Calculated properties

At the GGA-PBEsol level, monoclinic Y8Au4MgInGa2 [P2/m, no. 10] shows an average bond length from In to its 14 closest atoms of 3.328 Å and an average bond length from Mg to its 14 closest atoms of 3.261 Å.